First-principles data

Compound & Case & Theory & Remark & Result \\
\hline
non-crystalline In–Ga–Zn oxide with [In]:[Ga]:[Zn] = 2:1:3 & O atom (bonded to 3 In and 1 Zn; 3.76 Å from the defect) at interstitial H (charge -1; as a hydroxyl; nearest metals Zn at 2.5 Å, Zn at 2.5 Å, Zn at 2.6 Å, In at 2.7 Å and In at 2.7 Å) & r2SCAN meta-GGA & such values missed their lab check; a learned potential made the glass; metals trap two of the electrons, and in HSE06 such forms are almost never as stable as charge +1; includes a lasting rearrangement of the glass; the sign means little, as η is near 1 & C_Q (e²qQ/h) of ¹⁷O -2.60 MHz; electric-field-gradient (EFG) asymmetry η 0.90 \\
non-crystalline In₂O₃ & O atom (neighbours In at 2.08 Å (which has 5 O), In at 2.09 Å (6 O), In at 2.21 Å (5 O); 3.61 Å from the defect) at an O vacancy (charge 0; the missing O was bonded to 3 In; nearest metals In at 1.9 Å, In at 2.4 Å, In at 3.1 Å, In at 3.7 Å and In at 3.8 Å) & r2SCAN meta-GGA & such values missed their lab check; a learned potential made the glass; the structure isn't a minimum in HSE06; it may ionize in a larger cell; includes a lasting rearrangement of the glass & C_Q (e²qQ/h) of ¹⁷O 4.61 MHz; electric-field-gradient (EFG) asymmetry η 0.39 \\
a-InGaZnO₄ at a low density of 4.75 g/cm³ & O atom (bonded to 2 Ga and 1 Zn; 3.16 Å from the defect) at interstitial H (charge +1; as a hydroxyl; nearest metals Ga at 2.4 Å, Ga at 2.6 Å, Zn at 2.7 Å, Zn at 2.9 Å and In at 3.2 Å) & HSE06 on r2SCAN geometries & such values missed their lab check; a learned potential made the glass & C_Q (e²qQ/h) of ¹⁷O 5.33 MHz \\
amorphous In-Zn oxide (In:Zn = 1:1) & O atom (bonded to 1 In and 3 Zn; 3.84 Å from the defect) at interstitial H (charge -1; as a hydroxyl; nearest metals Zn at 2.7 Å, In at 2.7 Å, In at 2.8 Å, Zn at 2.8 Å and In at 3.0 Å) & r2SCAN meta-GGA & such values missed their lab check; a learned potential made the glass; it may ionize in a larger cell; metals trap two of the electrons, and in HSE06 such forms are almost never as stable as charge +1; includes a lasting rearrangement of the glass & C_Q (e²qQ/h) of ¹⁷O -1.71 MHz; electric-field-gradient (EFG) asymmetry η 0.62 \\
amorphous In-Ga-Zn oxide (In:Ga:Zn = 3:1:2) & O atom (bonded to 2 Ga and 1 Zn; to 1 In and 2 Ga without the defect; 2.98 Å from the defect) at an O vacancy holding one H (charge -1; as H on metal; the missing O was bonded to 1 In, 1 Ga and 2 Zn; nearest metals Zn at 1.9 Å, Ga at 1.9 Å, Zn at 2.4 Å, In at 3.2 Å and Ga at 3.4 Å) & r2SCAN meta-GGA & such values missed their lab check; a learned potential made the glass; it may ionize in a larger cell; metals trap two of the electrons, and in HSE06 such forms are almost never as stable as charge +1 & C_Q (e²qQ/h) of ¹⁷O 5.21 MHz; electric-field-gradient (EFG) asymmetry η 0.30 \\
amorphous indium-gallium oxide (1:1 In:Ga) & O atom (bonded to 1 In and 2 Ga; 3.08 Å from the defect) at an O vacancy (charge 0; the missing O was bonded to 2 In and 1 Ga; nearest metals In at 1.6 Å, In at 1.8 Å, Ga at 2.2 Å, Ga at 3.6 Å and Ga at 3.7 Å) & HSE06 on r2SCAN geometries & such values missed their lab check; a learned potential made the glass & C_Q (e²qQ/h) of ¹⁷O 6.56 MHz \\
non-crystalline In–Ga–Zn oxide with [In]:[Ga]:[Zn] = 4:2:3 & O atom (bonded to 1 In and 2 Zn; 3.48 Å from the defect) at an O vacancy holding two H (charge +2; as one H on metal and a hydroxyl; the missing O was bonded to 3 In; nearest metals In at 2.0 Å, In at 2.2 Å, In at 2.2 Å, Ga at 3.0 Å and Zn at 3.1 Å) & HSE06 on r2SCAN geometries & such values missed their lab check; a learned potential made the glass & C_Q (e²qQ/h) of ¹⁷O 4.65 MHz \\
amorphous gallium-zinc oxide (2:1 Ga:Zn) & O atom (bonded to 2 Ga and 1 Zn at 1.83 to 2.00 Å), quenched, defect-free, sample ID 1 & r2SCAN meta-GGA & such values missed their lab check; a learned potential made the glass & C_Q (e²qQ/h) of ¹⁷O 5.66 MHz; electric-field-gradient (EFG) asymmetry η 0.78 \\
non-crystalline In–Ga–Zn oxide with [In]:[Ga]:[Zn] = 1:3:6 & O atom (bonded to 1 Ga and 3 Zn; 3.15 Å from the defect) at an O vacancy (charge 0; the missing O was bonded to 1 Ga and 3 Zn; nearest metals Zn at 1.5 Å, Ga at 1.5 Å, Zn at 2.0 Å, Zn at 2.3 Å and Zn at 3.4 Å) & r2SCAN meta-GGA & such values missed their lab check; a learned potential made the glass & C_Q (e²qQ/h) of ¹⁷O -3.15 MHz; electric-field-gradient (EFG) asymmetry η 0.85 \\
non-crystalline In–Ga–Zn oxide with [In]:[Ga]:[Zn] = 1:1:2 & O atom (bonded to 1 In, 1 Ga and 1 Zn at 1.84 to 2.12 Å), quenched, defect-free, sample ID 3 & r2SCAN with semicore states & such values missed their lab check; a learned potential made the glass & C_Q (e²qQ/h) of ¹⁷O 3.68 MHz \\
non-crystalline In–Ga–Zn oxide with [In]:[Ga]:[Zn] = 5:1:3 & O atom (bonded to 1 In, 1 Ga and 2 Zn; 2.50 Å from the defect) at an O vacancy holding one H (charge +1; as H on metal; the missing O was bonded to 2 In, 1 Ga and 1 Zn; nearest metals In at 2.0 Å, In at 2.2 Å, Zn at 2.5 Å, Ga at 2.8 Å and Zn at 3.6 Å) & HSE06 on r2SCAN geometries & such values missed their lab check; a learned potential made the glass; the structure isn't a minimum in HSE06 & C_Q (e²qQ/h) of ¹⁷O -3.40 MHz \\
amorphous In-Ga-Zn oxide (In:Ga:Zn = 2:2:1) & O atom (bonded to 1 In and 2 Ga at 1.86 to 2.07 Å), defect-free, quenched sample 4 & r2SCAN meta-GGA & such values missed their lab check; a learned potential made the glass & C_Q (e²qQ/h) of ¹⁷O 3.73 MHz; electric-field-gradient (EFG) asymmetry η 0.56 \\
amorphous In-Ga-Zn oxide (In:Ga:Zn = 5:1:6) & O atom (bonded to 1 In and 3 Zn at 1.94 to 2.10 Å), defect-free, quenched sample 1 & r2SCAN with semicore states & such values missed their lab check; a learned potential made the glass & C_Q (e²qQ/h) of ¹⁷O 1.55 MHz \\
non-crystalline In–Ga–Zn oxide with [In]:[Ga]:[Zn] = 2:3:1 & O atom (bonded to 1 In and 2 Ga at 1.83 to 2.15 Å), quenched, defect-free, sample ID 1 & r2SCAN with semicore states & such values missed their lab check; a learned potential made the glass & C_Q (e²qQ/h) of ¹⁷O 5.39 MHz \\
amorphous indium-gallium oxide (2:1 In:Ga) & O atom (bonded to 3 In and 1 Ga at 1.82 to 2.57 Å), quenched, defect-free, sample ID 1 & r2SCAN with semicore states & such values missed their lab check; a learned potential made the glass & C_Q (e²qQ/h) of ¹⁷O 4.42 MHz \\
non-crystalline In–Ga–Zn oxide with [In]:[Ga]:[Zn] = 1:2:1 & O atom (bonded to 2 Ga and 1 Zn; 3.30 Å from the defect) at interstitial H (charge +1; as a hydroxyl; nearest metals Ga at 2.3 Å, Zn at 2.4 Å, Ga at 2.5 Å, Zn at 2.7 Å and Ga at 2.9 Å) & LAK on r2SCAN geometries & such values missed their lab check; a learned potential made the glass & C_Q (e²qQ/h) of ¹⁷O 5.18 MHz \\